{"formula": "a-SiO2 slab with 4.1 surface OH per nm²", "case": "full inhibitor layer of pinacolborane (bound by HBpin + H* → BC6H12O2* + H2), 1.45 nm² cell, 2.8 molecules per nm²", "xc": "optB88-vdW//r2SCAN+rVV10", "remark": "r2SCAN+rVV10 missed its lab check on layers' densities and losses; one patch of a glass that a learned potential made; sensitive to the site; the slab has a lower form; this layer may not form", "average ΔE of reaction per molecule [eV]": -1.51, "adsorption reaction energy of the weakest-bound molecule in the layer (negative = exothermic) [eV]": -1.16}